Q: What does r2SCAN meta-GGA give for a neutral Ga vacancy (site 1 of 2) in In3Ga2Al3N8 (Cmm2) (32-atom cell) (remark: doubtful: the cell, or its vacuum, may be too small for this result)?
A: The avg. 1NN radial relaxation around the defect (+ outward, − inward) is 0.564 Å and the maximum displacement of a host atom from its unrelaxed position is 0.875 Å.

Task: estimate the r2SCAN meta-GGA result for a neutral N vacancy (next to 1 In and 5 Sc) in Sc6InN7 (R-3) (28-atom cell).
Answer: avg. 1NN radial relaxation around the defect (+ outward, − inward) 0.059 Å and maximum displacement of a host atom from its unrelaxed position 0.211 Å

Task: estimate the r2SCAN meta-GGA result for a neutral Cu vacancy (site 2 of 2) in Cu3Si (Pmmn) (32-atom cell).
Answer: avg. 1NN radial relaxation around the defect (+ outward, − inward) -0.038 Å and maximum displacement of a host atom from its unrelaxed position 0.073 Å

Task: estimate the r2SCAN meta-GGA result for the Pt_Pd[0] defect (next to 2 Ag, 8 Pd and 2 Pt) in PtPd6Ag (P4/mmm) (cell size N_atoms = 32).
Answer: avg. 1NN radial relaxation around the defect (+ outward, − inward) -0.001 Å and maximum displacement of a host atom from its unrelaxed position 0.014 Å

Q: What does r2SCAN meta-GGA give for the Ga_P[0] defect (next to 2 Ga and 2 In) in In5GaP2Sb4 (Pmm2) (cell size N_atoms = 24)?
A: The avg. 1NN radial relaxation around the defect (+ outward, − inward) is 0.047 Å and the maximum displacement of a host atom from its unrelaxed position is 0.083 Å.

Q: What does r2SCAN meta-GGA give for a neutral Ge vacancy (site 1 of 2) in YGe2TaO8 (I-4m2) (36-atom cell)?
A: The avg. 1NN radial relaxation around the defect (+ outward, − inward) is 0.070 Å and the maximum displacement of a host atom from its unrelaxed position is 0.322 Å.

Q: What does r2SCAN meta-GGA give for a neutral V vacancy in V6IrGa (Pm-3) (32-atom cell)?
A: The avg. 1NN radial relaxation around the defect (+ outward, − inward) is -0.012 Å and the maximum displacement of a host atom from its unrelaxed position is 0.118 Å.

Q: What does r2SCAN meta-GGA give for the Va_Se[0] defect (site 4 of 6) in ordered Mg0.5Zn0.5Se (P3m1) (cell size N_atoms = 36)?
A: The avg. 1NN radial relaxation around the defect (+ outward, − inward) is -0.290 Å and the maximum displacement of a host atom from its unrelaxed position is 0.328 Å.

Task: estimate the HSE06 hybrid DFT result for the Zn_Hg[0] defect (site 2 of 2) in ordered Hg0.4Zn0.6Se (Cm) (cell size N_atoms = 30).
Answer: avg. 1NN radial relaxation around the defect (+ outward, − inward) -0.156 Å and maximum displacement of a host atom from its unrelaxed position 0.202 Å

Q: What does HSE06 hybrid DFT give for a neutral O vacancy (site 2 of 2) in Pb2CoTeO6 (C2/m) (30-atom cell)?
A: The avg. 1NN radial relaxation around the defect (+ outward, − inward) is 0.051 Å and the maximum displacement of a host atom from its unrelaxed position is 0.451 Å.

Task: estimate the r2SCAN meta-GGA result for a neutral Sn vacancy in Au3In4Sn2 (P-3m1) (36-atom cell).
Answer: avg. 1NN radial relaxation around the defect (+ outward, − inward) 0.093 Å and maximum displacement of a host atom from its unrelaxed position 0.205 Å

Task: estimate the HSE06 hybrid DFT result for the Va_S[0] defect (site 3 of 4) in ordered Cd0.25Zn0.75S (Cm) (cell size N_atoms = 32).
Answer: avg. 1NN radial relaxation around the defect (+ outward, − inward) -0.129 Å and maximum displacement of a host atom from its unrelaxed position 0.730 Å

Q: What does r²SCAN+D3(BJ) give for a neutral Ta-on-Hf antisite (next to 2 Se and 4 Te) in Hf2TaSe3Te3 (Cm) (27-atom cell)?
A: The avg. 1NN radial relaxation around the defect (+ outward, − inward) is -0.042 Å and the maximum displacement of a host atom from its unrelaxed position is 0.214 Å.

Task: estimate the r2SCAN meta-GGA result for the Va_Ba[0] defect in Ba2WAlO6 (I4/mmm) (cell size N_atoms = 30).
Answer: avg. 1NN radial relaxation around the defect (+ outward, − inward) 0.015 Å and maximum displacement of a host atom from its unrelaxed position 0.092 Å

Q: What does r2SCAN meta-GGA give for the Va_Ge[0] defect (site 1 of 7) in Ge7S2Te5 (Cm) (cell size N_atoms = 56)?
A: The avg. 1NN radial relaxation around the defect (+ outward, − inward) is 0.040 Å and the maximum displacement of a host atom from its unrelaxed position is 0.490 Å.

Q: What does HSE06 hybrid DFT give for the S_Se[0] defect (site 2 of 2) in Cd7S4Se2Te (R3m) (cell size N_atoms = 42)?
A: The avg. 1NN radial relaxation around the defect (+ outward, − inward) is -0.085 Å and the maximum displacement of a host atom from its unrelaxed position is 0.089 Å.

Q: What does r2SCAN meta-GGA give for the Va_N[0] defect (next to 2 Ge and 2 Sn) in ordered SnGe1.5Si0.5N4 (Imm2) (cell size N_atoms = 28)?
A: The avg. 1NN radial relaxation around the defect (+ outward, − inward) is -0.020 Å and the maximum displacement of a host atom from its unrelaxed position is 0.228 Å.

Q: What does r2SCAN meta-GGA give for a neutral Ga-on-In antisite (site 1 of 2) in In3GaP4 (I-42m) (32-atom cell)?
A: The avg. 1NN radial relaxation around the defect (+ outward, − inward) is -0.132 Å and the maximum displacement of a host atom from its unrelaxed position is 0.133 Å.

Q: What does HSE06 hybrid DFT give for the Va_Cs[0] defect in CsSnFBr2 (P-1) (cell size N_atoms = 30)?
A: The avg. 1NN radial relaxation around the defect (+ outward, − inward) is 0.158 Å and the maximum displacement of a host atom from its unrelaxed position is 0.340 Å.

Q: What does r2SCAN meta-GGA give for the Ga_Pd[0] defect (site 1 of 5) in Pd12GaSb3 (P4/mmm) (cell size N_atoms = 32)?
A: The avg. 1NN radial relaxation around the defect (+ outward, − inward) is -0.067 Å and the maximum displacement of a host atom from its unrelaxed position is 0.115 Å.

Q: What does r2SCAN meta-GGA give for a neutral Mo-on-Ta antisite (next to 8 Ta) in Ta7Mo (P-1) (32-atom cell)?
A: The avg. 1NN radial relaxation around the defect (+ outward, − inward) is -0.050 Å and the maximum displacement of a host atom from its unrelaxed position is 0.074 Å.

Q: What does r2SCAN meta-GGA give for the N_P[0] defect (site 3 of 3) in Ga4Al2N3P3 (R3) (cell size N_atoms = 24)?
A: The avg. 1NN radial relaxation around the defect (+ outward, − inward) is -0.278 Å and the maximum displacement of a host atom from its unrelaxed position is 0.332 Å.

Task: estimate the r2SCAN meta-GGA result for the W_Mo[0] defect (site 1 of 3) in NbWMo6 (P4/mmm) (cell size N_atoms = 32).
Answer: avg. 1NN radial relaxation around the defect (+ outward, − inward) 0.002 Å and maximum displacement of a host atom from its unrelaxed position 0.002 Å

Q: What does r2SCAN meta-GGA give for a neutral Ga-on-Al antisite (4-fold site) in Sr2Au4GaAl3 (P-4m2) (30-atom cell)?
A: The avg. 1NN radial relaxation around the defect (+ outward, − inward) is 0.032 Å and the maximum displacement of a host atom from its unrelaxed position is 0.137 Å.